Calculated properties

Q: What does WC give for intermetallic Ti2MoRu in P4/mmm, tetragonal?
A: The density of states within about 0.2 eV of the Fermi level is 0.736 states/eV per atom and the mean Fermi velocity is 5.252 10⁵ m/s.

Task: estimate the DFT (PBEsol) result for ZrNbO4 in P-4m2 (+1.5% biaxial strain in the (001) plane, other dimensions held) (remark: doubtful: the average over energy may be far from the value at the Fermi level itself, and can even change the other way).
Answer: density of states within about 0.2 eV of the Fermi level 0.636 states/eV per atom

Task: estimate the DFT (PBEsol) result for BiGa4As2Sb in Pmm2, orthorhombic (remark: doubtful).
Answer: density of states within about 0.2 eV of the Fermi level 0.031 states/eV per atom

Task: estimate the DFT (r2SCAN) result for Mg3Zn in Pm-3m.
Answer: density of states within about 0.2 eV of the Fermi level 0.377 states/eV per atom and mean Fermi velocity 11.15 10⁵ m/s

Task: estimate the DFT (PBEsol) result for NiAu4 in Im-3m (on the lattice of NiHg4) (remark: doubtful).
Answer: density of states within about 0.2 eV of the Fermi level 0.876 states/eV per atom

Q: What does r2SCAN+rVV10 give for CdHgSbCl in P3m1 (at 0.5 GPa)?
A: The density of states within about 0.2 eV of the Fermi level is 0.206 states/eV per atom.

Q: What does DFT (PBEsol) give for the indium scandium aluminum oxide In2ScAlO6 in P4/mmm, tetragonal (in the unit cell of La2ScAlO6)?
A: The density of states within about 0.2 eV of the Fermi level is 0.380 states/eV per atom.

Q: What does DFT (PBE) give for the cerium titanium gallium antimonide CeTi2Ga2Sb in P4mm, tetragonal (remark: doubtful)?
A: The density of states within about 0.2 eV of the Fermi level is 1.723 states/eV per atom.

Q: What does rev-vdW-DF2 give for TiWSe2Te2 in P3m1, trigonal?
A: The density of states within about 0.2 eV of the Fermi level is 0.362 states/eV per atom.

Task: estimate the DFT (r2SCAN) result for intermetallic FeCo2Ni in P3m1, trigonal (in the unit cell of IrCo2Ni).
Answer: density of states within about 0.2 eV of the Fermi level 0.804 states/eV per atom, mean Fermi velocity 3.200 10⁵ m/s, spin polarisation near the Fermi level -66.77 % and largest spin moment on one atom 2.930 μB

Task: estimate the MS2 result for Pt2Mo-type Ni2V (uniaxially strained by -1% along [010]).
Answer: density of states within about 0.2 eV of the Fermi level 0.823 states/eV per atom and mean Fermi velocity 3.547 10⁵ m/s

Q: What does optB88-vdW give for LaPt5 in P6/mmm (+0.8% uniaxial strain along [1-100]) (remark: doubtful)?
A: The density of states within about 0.2 eV of the Fermi level is 0.762 states/eV per atom.

Q: What does DFT (PBEsol) give for CuIn in R-3m?
A: The density of states within about 0.2 eV of the Fermi level is 0.359 states/eV per atom.

Q: What does r2SCAN+rVV10 give for Hf2S2SeTe in P3m1, trigonal?
A: The density of states within about 0.2 eV of the Fermi level is 0.190 states/eV per atom.

Task: estimate the DFT (PBEsol) result for intermetallic TiPd2Ag in Fm-3m, cubic.
Answer: density of states within about 0.2 eV of the Fermi level 0.996 states/eV per atom and mean Fermi velocity 3.439 10⁵ m/s

Q: What does DFT (PBEsol) give for GeSi2C2Sn in Cm, monoclinic (biaxially strained by +0.75% in the (100) plane)?
A: The density of states within about 0.2 eV of the Fermi level is 0.115 states/eV per atom, the energy relative to the unstrained cell is 1.420 meV/atom and the mean in-plane stress, positive in tension is 2.027 GPa.

Task: estimate the DFT (r2SCAN) result for a 2D slab of zirconium tin selenide ZrSnSe4.
Answer: density of states within about 0.2 eV of the Fermi level 0.110 states/eV per atom

Q: What does DFT (PBE) give for ZrN in P63/mmc (+2.25% biaxial strain in the (10-10) plane, other dimensions held)?
A: The density of states within about 0.2 eV of the Fermi level is 0.302 states/eV per atom, the energy relative to the unstrained cell is 21.45 meV/atom and the mean in-plane stress, positive in tension is 12.12 GPa.

Q: What does DFT (r2SCAN) give for Sn3Se4Te2 in P-3m1 (-2% biaxial strain in the (0001) plane) (remark: doubtful: the k-mesh, or the interpolation on it, may be too coarse)?
A: The density of states within about 0.2 eV of the Fermi level is 0.235 states/eV per atom.

Q: What does r2SCAN+D3(BJ) give for Sn2S2SeTe in P3m1, trigonal (under biaxial strain of +1.5% in the (0001) plane, other dimensions fixed)?
A: The density of states within about 0.2 eV of the Fermi level is 0.212 states/eV per atom.

Q: What does revTPSS give for ordered W0.5Mo0.5N in Pmm2, orthorhombic (uniaxially strained by +1% along [100]) (remark: doubtful: the average over energy may be far from the value at the Fermi level itself, and can even change the other way)?
A: The density of states within about 0.2 eV of the Fermi level is 0.530 states/eV per atom.

Task: estimate the PW91 result for SbTe in P63/mmc, hexagonal (starting from the NiAs-type structure).
Answer: density of states within about 0.2 eV of the Fermi level 0.533 states/eV per atom and mean Fermi velocity 9.158 10⁵ m/s

Q: What does DFT (PBE) give for HfTiCN in R3m, rhombohedral (uniaxially strained by +1.2% along [1-100])?
A: The density of states within about 0.2 eV of the Fermi level is 0.310 states/eV per atom, the mean Fermi velocity is 6.338 10⁵ m/s, the energy relative to the unstrained cell is 2.176 meV/atom and the uniaxial stress, positive in tension is 5.145 GPa.

Task: estimate the rev-vdW-DF2 result for cobalt ditelluride in P-3m1, trigonal.
Answer: density of states within about 0.2 eV of the Fermi level 0.496 states/eV per atom and mean Fermi velocity 5.777 10⁵ m/s

Q: What does AM05 give for Nb2CN in P4/nmm, tetragonal (uniaxially strained by +1.5% along [001])?
A: The density of states within about 0.2 eV of the Fermi level is 0.431 states/eV per atom.

Q: What does DFT (PBE) give for cobalt trifluoride in R-3c, rhombohedral (remark: doubtful)?
A: The density of states within about 0.2 eV of the Fermi level is 0.857 states/eV per atom and the largest spin moment on one atom is 1.842 μB.
In the lab, it shows an ordered moment of 4.4 μB (rhombohedral VF3 type, for Co, neutron diffraction).

Task: estimate the DFT (PBE) result for intermetallic NaGa3Al in P6/mmm, hexagonal (remark: doubtful).
Answer: density of states within about 0.2 eV of the Fermi level 0.381 states/eV per atom

Task: estimate the DFT (r2SCAN) result for Hf4ZrN5 in I4/mmm (-1% biaxial strain in the (001) plane).
Answer: density of states within about 0.2 eV of the Fermi level 0.288 states/eV per atom, energy relative to the unstrained cell 5.005 meV/atom and mean in-plane stress, positive in tension -7.091 GPa

Q: What does DFT (PBE) give for intermetallic Ag2PdSn in Pm, monoclinic (uniaxially strained by +1.6% along [100])?
A: The density of states within about 0.2 eV of the Fermi level is 0.373 states/eV per atom, the energy relative to the unstrained cell is 0.659 meV/atom and the uniaxial stress, positive in tension is 0.668 GPa.

Task: estimate the DFT (PBE) result for ordered Ta0.5Nb0.5Co3 in P-6m2, hexagonal.
Answer: density of states within about 0.2 eV of the Fermi level 0.906 states/eV per atom

Q: What does WC give for the tantalum vanadium sulfide TaVS5 in I4mm, tetragonal (4 GPa)?
A: The density of states within about 0.2 eV of the Fermi level is 0.526 states/eV per atom.

Q: What does WC give for FeAs in P63/mmc (started as P63/mmc)?
A: The density of states within about 0.2 eV of the Fermi level is 0.889 states/eV per atom, the mean Fermi velocity is 3.334 10⁵ m/s, the spin polarisation near the Fermi level is -36.25 % and the largest spin moment on one atom is 1.016 μB.
Experimentally, FeAs (MnP type, Pnma) has an ordered moment of 0.5 μB (for Fe, double-helical spin order).